Calculated properties

When FrRbS2 (Imm2) is calculated with r2SCAN+rVV10 shifted to the HSE06 gap, the refractive index in the long-wavelength limit is 1.80, the ε_inf is 3.23, the refractive index at 589 nm is 1.85, the long-wavelength Δn is 0.192, the birefringence at 589 nm is 0.211 and the threshold energy for direct absorption of 1 per micrometer is 2.91 eV. We ran r2SCAN+rVV10 shifted to the HSE06 gap on Sc2Se5O13 (P-1, No. 2) and found that its refractive index in the long-wavelength limit is 2.02, its ε_inf is 4.06, its refractive index at 589 nm is 2.06, its long-wavelength Δn is 0.098, its birefringence at 589 nm is 0.108 and its Abbe's number is 29. When Ga2Al2GeO8 (C2/m, No. 12) is calculated with r2SCAN shifted to the HSE06 gap, the refractive index in the long-wavelength limit is 1.77, the ε_inf is 3.12, the refractive index at 589 nm is 1.79, the long-wavelength Δn is 0.025, the birefringence at 589 nm is 0.023 and the Abbe's number is 58. When K2LiFeH6 (P-3m1) is calculated with r2SCAN shifted to the HSE06 gap, the refractive index in the long-wavelength limit is 1.65, the ε_inf is 2.73, the refractive index at 589 nm is 1.68, the long-wavelength Δn is 0.055, the birefringence at 589 nm is 0.064 and the Abbe's number is 33. We ran r2SCAN+rVV10 shifted to the HSE06 gap on C7H7CuNO6 (C2/c, No. 15) and found that its refractive index in the long-wavelength limit is 1.70, its ε_inf is 2.91, its refractive index at 589 nm is 1.73, its long-wavelength Δn is 0.288, its birefringence at 589 nm is 0.305 and its Abbe's number is 41. When SrSiF (R-3m, No. 166) is calculated with r2SCAN shifted to the HSE06 gap, the refractive index in the long-wavelength limit is 2.74, the ε_inf is 7.52, the refractive index at 589 nm is 3.71, the long-wavelength Δn is 0.301, the birefringence at 589 nm is 0.316 and the threshold energy for direct absorption of 1 per micrometer is 2.06 eV. We ran r2SCAN shifted to the HSE06 gap on Sr3Te4O11 (P-1) and found that its refractive index in the long-wavelength limit is 1.95, its ε_inf is 3.79, its refractive index at 589 nm is 2.00, its long-wavelength Δn is 0.113, its birefringence at 589 nm is 0.133 and its Abbe's number is 26. When CsK3Cd2Pb2 (Pm) is calculated with r2SCAN shifted to the HSE06 gap + SOC, the refractive index in the long-wavelength limit is 3.64, the ε_inf is 13.3, the refractive index at 589 nm is 3.34, the long-wavelength Δn is 0.893, the birefringence at 589 nm is 1.473 and the threshold energy for direct absorption of 1 per micrometer is 0.64 eV. When Fe2RhCl8 (Cm) is calculated with r2SCAN+U+rVV10 shifted to the HSE06 gap, the refractive index in the long-wavelength limit is 2.15, the ε_inf is 4.64, the refractive index at 589 nm is 2.45, the long-wavelength Δn is 0.284, the birefringence at 589 nm is 0.510 and the threshold energy for direct absorption of 1 per micrometer is 1.39 eV. We ran r2SCAN+U shifted to the HSE06 gap on Na2Mn2PdO6 (C2/m, No. 12) and found that its refractive index in the long-wavelength limit is 2.18, its ε_inf is 4.77, its refractive index at 589 nm is 2.32, its long-wavelength Δn is 0.399, its birefringence at 589 nm is 0.460 and its threshold energy for direct absorption of 1 per micrometer is 2.69 eV. When SrPbBr4 (C2/m, No. 12) is calculated with r2SCAN+rVV10 shifted to the HSE06 gap, the refractive index in the long-wavelength limit is 1.96, the ε_inf is 3.86, the refractive index at 589 nm is 2.03, the long-wavelength Δn is 0.079, the birefringence at 589 nm is 0.090 and the Abbe's number is 20. We ran r2SCAN+U+rVV10 shifted to the HSE06 gap on (H3O)Cr(H5O2)F5·2H2O (Pc) and found that its refractive index in the long-wavelength limit is 1.44, its ε_inf is 2.07, its refractive index at 589 nm is 1.45, its long-wavelength Δn is 0.030, its birefringence at 589 nm is 0.030 and its Abbe's number is 85.